Within DFT (PBEsol), GaMn₄C₂As (space group P-6m2, #187) (at 4.5 GPa) is found to have a density of states within about 0.2 eV of the Fermi energy of 0.565 states/eV per atom, a spin polarization P close to the Fermi level of -24.10 % and a largest single-site spin moment (m_max) of 1.719 Bohr magnetons.

Within HSE06 hybrid DFT, the zirconium tantalum molybdenum sulfide ZrTaMo₂S₈ (space group Pmm2, #25) (+1% biaxial strain in the (010) plane) is found to have a computed energy gap of 0.00 eV.

Within SevenNet-l3i5 (machine-learned potential), W₂Sc₂BC₂ (space group P1, #1) (-1.6% biaxial strain in the (001) plane) is found to have a strain energy E_s of 7.370 meV per atom and an avg. in-plane stress (+ = tension) of -5.602 GPa.

fcc Rn was studied in HLE16, where its onset energy of strong light absorption (abs. coeff. 10/μm) equals 7.943 eV, its optical reflectance for 589 nm light equals 3.113 %, its real refractive index (589 nm) equals 1.429, its k at 589 nm equals 0.000, its real refractive index (193 nm) equals 1.601 and its k at 193 nm equals 0.000.

Ga₂PdCo₂IrMn₂ (space group P-4m2, #115) was studied in r2SCAN meta-GGA, where its atomic volume equals 13.1 Å³/atom.

Xe (space group Fm-3m) was studied in r2SCAN+D3(BJ), where its atomic volume equals 61.1 Å³/atom.

Within r2SCAN meta-GGA, Mn₂N (dimanganese nitride) (space group P-31m, #162) (spins 120° order) (remark: doubtful) is found to have a relative total energy (ferromagnetic start = 0) of -187.0 meV per Mn atom.

C2H7ClN4O4S (space group P-1) was studied in DFT-LDA, where its computed min. direct gap equals 3.213 eV.

YPtAu4 (space group F-43m) was studied in WC, where its atomic volume equals 18.6 Å³/atom.

Within DFT-LDA, B₄P₃As (space group R3m, #160) is found to have an atomic volume of 11.8 Å³/atom.

C₄₆H₅₄Si₂ (space group P-1, #2) was studied in PET-MAD-S 1.6+D3(BJ) (machine-learned potential), where its lowest Γ-point phonon frequency excluding acoustic modes (imaginary reported as negative) equals 31.09 cm-1.

Within DFT (PBEsol), V₃MoS₆Se₂ (space group C2/m, #12) is found to have a formation energy from the elements of -0.76 eV atom⁻¹.